DFT results

MgZnSe2 (Pm) by r²SCAN -> energy of formation -1.1 eV/atom
Sn3Ge2 (R3m) by vdW-DF2 (remark: doubtful: it includes the strain energy of another functional's geometry) -> energy of formation 0.1 eV/atom